Al₄NiMn (I4/mmm) by SevenNet-0 (machine-learned potential) -> lowest ω_opt(Γ) (< 0 if imaginary) -65.14 cm-1
anti-CdCl2-type Cs₂O, biaxially strained by -1.5% in the (0001) plane by r2SCAN -> lowest ω_opt(Γ) (< 0 if imaginary) 51.99 cm-1
LiInO (P4/mmm), biaxially strained by +3% in the (110) plane by PBEsol -> lowest ω_opt(Γ) (< 0 if imaginary) 84.81 cm-1
LaSO (Cmce), ε_[100] = -0.75%, uniaxial by MACE-MPA-0 (machine-learned potential) -> lowest ω_opt(Γ) (< 0 if imaginary) 105.4 cm-1
Al2SeS (P-6m2) by PET-MAD-S 1.6+D3(BJ) (machine-learned potential) -> lowest ω_opt(Γ) (< 0 if imaginary) 23.75 cm-1
Sn2GeSiO8 (Cmmm), -0.5% biaxial strain in the (010) plane by PBEsol -> lowest ω_opt(Γ) (< 0 if imaginary) 117.2 cm-1, orientationally averaged electronic relative permittivity ε_r,∞ 4.297, zero-frequency electronic refractive index (directional average) 2.073
HfSiTe, two-dimensional structure, in-plane ε_xx = ε_yy = +2% by r2SCAN -> lowest ω_opt(Γ) (< 0 if imaginary) 57.79 cm-1
SnSrO₂ (P4mm) by SevenNet-l3i5+D3(BJ) (machine-learned potential) (remark: doubtful: it relaxed to a cell whose proportions differ from the given one's by over 8%) -> lowest ω_opt(Γ) (< 0 if imaginary) 120.7 cm-1
ZnCa₂N₂ (I4/mmm), biaxially strained by +2.4% in the (001) plane by PBEsol -> lowest ω_opt(Γ) (< 0 if imaginary) 146.5 cm-1
InBNP (P3m1) by PET-OMAD-S+D3(BJ) (machine-learned potential) -> lowest ω_opt(Γ) (< 0 if imaginary) -27.32 cm-1
Ru3Pd2Ge2Si3 (Cmmm) by PBEsol -> lowest ω_opt(Γ) (< 0 if imaginary) 23.36 cm-1
2H-AlN by PBE+D2 -> lowest ω_opt(Γ) (< 0 if imaginary) 226.4 cm-1
CdZnSSe (P3m1) by PBE -> lowest ω_opt(Γ) (< 0 if imaginary) 35.31 cm-1
La2Mn2I (P-6m2) by PET-OMat-S (machine-learned potential) -> lowest ω_opt(Γ) (< 0 if imaginary) 24.66 cm-1
Pt10HgPbSi2 (Pmmm) by PET-OMat-S (machine-learned potential) -> lowest ω_opt(Γ) (< 0 if imaginary) 46.32 cm-1
BaHfO2 (R3m) by MACE-MPA-0 (machine-learned potential) -> lowest ω_opt(Γ) (< 0 if imaginary) -27.66 cm-1
Zn2SSe (P3m1), +2% biaxial strain in the (0001) plane, other dimensions held by r2SCAN -> lowest ω_opt(Γ) (< 0 if imaginary) 65.55 cm-1
CdZn2S3 (P3m1) by PBE -> lowest ω_opt(Γ) (< 0 if imaginary) 47.57 cm-1, orientationally averaged electronic relative permittivity ε_r,∞ 6.088, zero-frequency electronic refractive index (directional average) 2.467
BiLiCs₂Br₆ (P4/mmm), in the Cs₂LiBiI₆ lattice by PBEsol -> lowest ω_opt(Γ) (< 0 if imaginary) -157.0 cm-1
HfWTi2O8 (Cmmm) by PET-OMat-S (machine-learned potential) -> lowest ω_opt(Γ) (< 0 if imaginary) -289.1 cm-1
wurtzite H₄NF, (0001)-plane biaxial strain: +1%, cell clamped out of plane by LDA -> lowest ω_opt(Γ) (< 0 if imaginary) 64.41 cm-1, orientationally averaged electronic relative permittivity ε_r,∞ 1.832, zero-frequency electronic refractive index (directional average) 1.353, Δn (n_e − n_o) 0.001 [experiment: unstrained H4NF (solid, P63mc): refractive index = 1.315 (at 589 nm)]
Nb₂NaKO₆ (R3) by SevenNet-0 (machine-learned potential) -> lowest ω_opt(Γ) (< 0 if imaginary) 63.96 cm-1
ordered Mg₀.₅Zn₀.₅O (P3m1), biaxially strained by +2% in the (112̄0) plane by MACE-MPA-0 (machine-learned potential) -> lowest ω_opt(Γ) (< 0 if imaginary) 124.4 cm-1
PtS₂ (P3̄m1) by PET-MAD-S 1.6+D3(BJ) (machine-learned potential) (remark: doubtful: it relaxed to a cell whose proportions differ from the given one's by over 8%) -> lowest ω_opt(Γ) (< 0 if imaginary) 304.9 cm-1